Computed values

CaCd₂O₄Sn in Pmm2 / SOGGA (remark: doubtful: it relaxed to a cell whose proportions differ from the given one's by over 8%) / formation energy: -1.5 eV per atom
CoSe₂ (cobalt diselenide) in C2/m / OFR2 (remark: doubtful: it includes the strain energy of another functional's geometry) / formation energy: -0.4 eV per atom; vs measured: CoSe2 (phase not stated): formation enthalpy = -118.4 kJ/mol (298.15 K, direct synthesis calorimetry)
ZnSnS3 in R-3 / PBEsol+D3 (remark: doubtful: it includes the strain energy of another functional's geometry) / formation energy: -0.7 eV per atom
Ge₃Ru₆SiW₂ in I4mm / r2SCAN meta-GGA / formation energy: -0.2 eV per atom
SSeSn in C2/c, 2D form, 1-layer / rVV10 / formation energy: -0.3 eV per atom
Ag₃In₃Zn in P6₃/mmc / DFT (PBEsol) / formation energy: 0.0 eV per atom
RuSn₃Y in I4mm / r2SCAN meta-GGA / formation energy: -0.3 eV per atom
EuIn2 in Imma / r2SCAN meta-GGA / formation energy: -0.6 eV per atom
TiSn2S6 in R-3, sheet, 1 layer / r²SCAN+D3(BJ) / formation energy: -0.8 eV per atom
B₄C₄Li₃Na in P-6m2 / r2SCAN meta-GGA / formation energy: -0.4 eV per atom
Al₂As₃Ga₃Sb₂ in Cm / PET-MAD-S 1.6 (machine-learned potential) / formation energy: -0.4 eV per atom
AgCa₆Pt₅ in Cmmm / r2SCAN meta-GGA / formation energy: -0.8 eV per atom
AlGa₂InS₆ in C2/c / r²SCAN+SOC / formation energy: -0.9 eV per atom
GeNiTa in Pnma / r²SCAN+rVV10 / formation energy: -0.5 eV per atom
Ag₂Ir₄Rh in Cmcm / DFT-LDA (remark: doubtful: it includes the strain energy of another functional's geometry) / formation energy: 0.3 eV per atom
Rh5Pt2 in I4/mmm / BLYP (remark: doubtful: it includes the strain energy of another functional's geometry) / formation energy: 0.1 eV per atom
AgCo₂Cu₄In₃ in Amm2 / DFT (PBEsol) / formation energy: 0.2 eV per atom
AsHf₄Ir in P4/mcc / DFT (PBEsol) / formation energy: -0.7 eV per atom
Cl₆InLi₂Rb in R-3 / r²SCAN+rVV10 / formation energy: -1.9 eV per atom
Cr₃Te₈Ti in R-3m / rev-vdW-DF2 / formation energy: -0.3 eV per atom
AgGa₃PdRhY₃ in P-6 / LAK (remark: doubtful: it includes the strain energy of another functional's geometry) / formation energy: -0.7 eV per atom
CaO₅TeZn in C2/c / MACE-MPA-0 (machine-learned potential) / formation energy: -1.9 eV per atom
Mo₂V in Cmcm / PET-OMAD-S (machine-learned potential) / formation energy: -0.1 eV per atom
Ge₈ScY₃ in C222 / MACE-MPA-0 (machine-learned potential) / formation energy: -0.5 eV per atom
Ca₂InLaS₂Se₂ in P2/m / rVV10 (remark: doubtful: it includes the strain energy of another functional's geometry) / formation energy: -1.8 eV per atom
In₂MgRu in Cmcm / SG4 (remark: doubtful: it includes the strain energy of another functional's geometry) / formation energy: -0.1 eV per atom
CdSn5Te2S4 in C2/m / BEEF-vdW (remark: doubtful: it includes the strain energy of another functional's geometry) / formation energy: -0.4 eV per atom
AuCuSnBi in P3m1 / DFT (PBEsol) / formation energy: -0.1 eV per atom
Ce₄Cu₃In₂Pt in Amm2 / r2SCAN meta-GGA / formation energy: -0.5 eV per atom
MgCd2Se3 in Cc / DFT (PBEsol) / formation energy: -0.8 eV per atom
CoIr₄ in I4/m / SevenNet-l3i5 (machine-learned potential) / formation energy: 0.0 eV per atom
AuMg₃ in P6₃cm / r²SCAN+SOC (remark: doubtful: it includes the strain energy of another functional's geometry) / formation energy: -0.5 eV per atom